near-interface O interstitial in GeO₂/Ge(001), within amorphous GeO₂, 0.6 Å off interface 1, attached to 2 Ge in charge state q = 0, to 2 Ge in charge state q = -2 / r2SCAN meta-GGA (remark: one site in one model; shallow levels aren't counted; the defect moves or rebonds away from this site) / charge state of lowest formation energy over the whole Ge band gap: 0.00 e